Calculated properties

K2HfBr5I (I4mm, #107)
functional: rev-vdW-DF2
E_form: -1.8 eV/atom

PbSn2Se3 (P-3m1, #164)
functional: PBEsol
E_form: -0.5 eV/atom

Cs2NaAlI6 (P-3m1, #164)
functional: PET-OMat-S (machine-learned potential)
E_form: -1.3 eV/atom

ordered In0.25Ga0.75P0.25Sb0.75 (Amm2, #38)
functional: r²SCAN
E_form: -0.3 eV/atom

Ga7P4As3 (R3m, #160)
functional: vdW-DF-C09
E_form: -0.3 eV/atom

In2CrO6 (I-42m)
functional: PBEsol
E_form: -1.6 eV/atom

Hf2WSi2Ge (Cmmm, #65)
functional: HSE06
E_form: -0.2 eV/atom

Ti3Cr2 (R-3m)
functional: r2SCAN+rVV10
remark: doubtful: it includes the strain energy of another functional's geometry
E_form: 0.1 eV/atom

CO2 (Pnma, #62)
functional: r2SCAN+D3(BJ)
E_form: -1.4 eV/atom

Sc2PdZn (Fm-3m)
functional: PET-MAD-S 1.6 (machine-learned potential)
E_form: -0.7 eV/atom

Rb2CdPb (Cmcm, #63)
functional: WC
remark: doubtful: it includes the strain energy of another functional's geometry
E_form: -0.1 eV/atom

Al7N3Sb2As2 (P1)
functional: r²SCAN
E_form: -0.6 eV/atom